[HSE06-D3(BJ)//r²SCAN+rVV10 with a ωB97M-V cluster correction] (0001)-oriented β-Si₃N₄ capped with F and NH at respective areal densities of 6.0 and 6.0 per nm², etch step (*N)2(*NH)SiF + FNO(g) → (*N)2SiF2 + *NH(NO) (FNO breaking the Si-N back bond (to *NH)), periodic slab with a lateral area of 1.50 nm² (remark: r2SCAN+rVV10 missed its lab check on barriers; a lower path may exist): activation barrier (from the adsorbed state) = 1.58 eV, transition-state energy (relative to the separated reactants) = 1.32 eV, reverse barrier = 0.53 eV, overall barrier (largest rise from any state to a later one) = 1.58 eV
[binary-encounter-Bethe (BEB) theory on G0W0 levels//ωB97X-D3(BJ)] gaseous InH3(OMe2), name: (dimethyl ether)trihydridoindium (remark: not checked against measurements): total electron-impact ionization cross section at 70 eV = 13.5 Å², total electron-impact ionization cross section at 100 eV = 13.2 Å², total electron-impact ionization cross section at 200 eV = 10.7 Å², total electron-impact ionization cross section at 500 eV = 6.51 Å², total electron-impact ionization cross section at 1000 eV = 4.01 Å²
[HSE06 ΔSCF on r²SCAN+rVV10 geometries] OH-terminated amorphous HfO₂ (6.7 OH nm⁻²), surface O atom (bonded to H and Hf, and to Hf of the adsorbate; donating an H bond to O; 1.4 Å below the adsorbate-free surface's top heavy atom) beside the adsorbed product of the step O-H* + O-HfCl3* → (O)2HfCl2* + HCl (earlier: HfCl4 binds at O-H and loses Cl as HCl), at a coverage of 0.84/nm² (remark: its lab check passed, but had no case like this; one small patch, and a learned potential made the glass; the product may have lower forms): core-level O 1s binding energy (from the vacuum level of the adsorbate-free surface, calibrated to one measured line) = 536.20 eV, core-level O 1s binding-energy shift (relative to the substrate's own line) = 1.85 eV
[transition-state theory with Eckart tunneling on PW6B95-D3(BJ)//ωB97X-D3(BJ)] protolytic elimination of H₂ from GeH(NH₂)₃ + NH₃ to form Ge(NH₂)₄ in the gas phase (remark: the same calculation in ωB97M-V missed its lab check on rates): log10 of the rate constant in cm³ molecule⁻¹ s⁻¹ (100 °C, high-pressure limit) = -36.2, log10 of the rate constant in cm³ molecule⁻¹ s⁻¹ (200 °C, high-pressure limit) = -31.7, log10 of the rate constant in cm³ molecule⁻¹ s⁻¹ (300 °C, high-pressure limit) = -28.6, log10 of the rate constant in cm³ molecule⁻¹ s⁻¹ (400 °C, high-pressure limit) = -26.4
[r²SCAN + T-matrix and Boltzmann transport] wurtzite InN in P63mc, C on N's site, neutral, 1 unpaired electron, 1e20 defects/cm³ (remark: this method missed its lab check; leaves out scattering by the defect's spin or reorientation; rough, as its electronic state depends on the k-points; sensitive to a small gap between the defect's levels): mean phonon-defect scattering rate from the mass change alone (0.5 THz) = 6e-06 ns⁻¹, mean phonon-defect scattering rate from the mass change alone (1 THz) = 9.3e-05 ns⁻¹, mean phonon-defect scattering rate from the mass change alone (1.5 THz) = 0.00046 ns⁻¹, mean phonon-defect scattering rate from the mass change alone (2 THz) = 0.0015 ns⁻¹, mean phonon-defect scattering rate from the mass change alone (3 THz) = 0.0098 ns⁻¹, mean phonon-defect scattering rate from the mass change alone (4 THz) = 0.0069 ns⁻¹
[r²SCAN] TiN(001)/amorphous Al₂O₃/TiN(001), Al atom (bonded to 5 O at 1.82 to 2.11 Å and 1 N at 2.00 Å; bonded to the added O; 2.0 Å into the amorphous Al2O3 from the electrode's outer plane) at interstitial O (1.9 Å into the amorphous Al2O3 from the electrode's outer plane) in a stack (remark: one small model of the interface; the stack has a lower, rebuilt form; includes a wider rearrangement of the stack): Bader charge of Al (ground state) = 2.59 e, gain of electrons on the atom with a core hole (in the bands within about 1 eV of the Fermi level) = 0.02
[DD-RSH-CAM] rutile (TiO₂), Na_Ti center: distance from the Na atom to its nearest neighbour, O (charge -1) = 2.14 Å, displacement of the Na atom from the lattice site (charge -1) = 0.15 Å
[harmonic transition-state theory on r²SCAN+rVV10//rev-vdW-DF2] the reaction AlClF2* → AlF2* + Cl* on Al/Ru-terminated RuAl(110) (remark: the same calculation in rev-vdW-DF2 missed its lab check on barriers; the slab's lower magnetic state isn't used): log10 of the forward rate constant in s⁻¹ (200 °C) = 11.5, log10 of the forward rate constant in s⁻¹ (300 °C) = 11.7, log10 of the forward rate constant in s⁻¹ (400 °C) = 11.8, log10 of the backward rate constant in s⁻¹ (300 °C, per site at unit coverages) = 11.7, log10 of the reaction probability per collision from the gas (300 °C) = 0.0
[rev-vdW-DF2] bare GaN(101̄0) surface with no adsorbates, band of the symmetric C-H stretch of CH3 bonded to Si (the higher in wavenumber of 2 such; 2 modes per cell) at the reacting site after the step SiMe3(NMe2) → SiMe3* + NMe2*, lateral cell size 1.0 nm² (remark: the product may have lower forms): mean length of the stretching bonds = 1.103 Å
[HSE] wurtzite AlN in P63mc, Sb on N's site, charge +1, spin 1/2, about C3v symmetry, nucleus: Al with 4 N at 1.87 to 2.12 Å, 1 Sb at 2.55 Å and 3 Al at 2.61 Å, 2.55 Å from the atom with the most spin: quadrupole coupling eQVzz/h of ²⁷Al = 13.4 MHz, field-gradient asymmetry η = 0.00, net spin on the atom (in its Voronoi cell) = 0.089 electrons, net s spin on the atom (in its PAW sphere) = -0.003 electrons, net p spin on the atom (in its PAW sphere) = 0.015 electrons, net d spin on the atom (in its PAW sphere) = 0.017 electrons
[harmonic transition-state theory on rev-vdW-DF2] SiH₂Cl₂(a) → SiH₂Cl(a) + Cl(a) on Si-terminated t-WSi₂(112) predosed to a coverage of 6.4 Br atoms/nm², simulation cell of 1.24 nm² in the surface plane (remark: this method missed its lab check on clean surfaces' barriers; the surface itself rearranges; an adsorbed state may be short-lived; the layer has a lower arrangement that the search missed): log10 of the forward rate constant in s⁻¹ (200 °C) = -8.3, log10 of the forward rate constant in s⁻¹ (300 °C) = -4.9, log10 of the forward rate constant in s⁻¹ (400 °C) = -2.5
[LAK ΔSCF on r²SCAN geometries] amorphous In-Zn-O with In:Zn = 1:1, O atom (neighbours Zn at 2.02 Å (which has 4 O), In at 2.12 Å (5 O), In at 2.16 Å (5 O), Zn at 2.26 Å (4 O); 1.61 Å from the defect) at an O vacancy (charge +2; the missing O was bonded to 2 In and 2 Zn; nearest metals Zn at 2.1 Å, Zn at 2.2 Å, In at 2.3 Å, In at 2.8 Å and In at 3.3 Å) (remark: not checked against measurements; a learned potential made the glass; without the cell's charged background, about 0.2 eV higher per unit of positive charge): core-level O 1s binding-energy shift (relative to its element's mean in the defect-free film) = 1.03 eV